First-principles data

compound & symmetry & theory & result \\
\hline
tetragonal Nb₅Sb₄ & #87 & r2SCAN & stiffness coefficient c16 3.7 GPa \\
monoclinic Pd₇Bi₂Se₂ & #12 & r2SCAN & plasma energy 3.57 eV; RMS Fermi velocity 4.96 ×10⁵ m/s; λ × ρ0 20.5 ×10⁻¹⁶ Ω m²; plasma frequency along the direction where it is lowest 3.01 eV; ωp,max 4.45 eV; best-axis ρλ 14.3 ×10⁻¹⁶ Ω m² \\